Calculated properties

Q: What does TM give for RhNaS₂ (R-3m)?
A: The enthalpy of formation is -0.83 eV/atom.

Q: What does MACE-MPA-0 (machine-learned potential) give for ZrY₃ (Pm-3m)?
A: The enthalpy of formation is 0.11 eV/atom.

Q: What does HSE06 give for Cu₄Ni₆LuLa (P6/mmm)?
A: The enthalpy of formation is -0.17 eV/atom.

Q: What does AM05 give for Zn₂ZrLaSb₂ (P-3m1) (remark: doubtful: it relaxed to a cell whose proportions differ from the given one's by over 8%)?
A: The enthalpy of formation is -0.44 eV/atom.

Q: What does PBEsol give for Ga₂In₂AsP₃ (Pm)?
A: The enthalpy of formation is -0.27 eV/atom.

Q: What does PET-OMAD-S (machine-learned potential) give for InHf₂ (P6₃/mmc)?
A: The enthalpy of formation is -0.17 eV/atom.

Task: estimate the HSE06 result for CsKS (P42/mmc).
Answer: enthalpy of formation -1.06 eV/atom

Q: What does HSE06 give for Ru₃Mo (Pmmn) (remark: doubtful: it includes the strain energy of another functional's geometry)?
A: The enthalpy of formation is -0.05 eV/atom.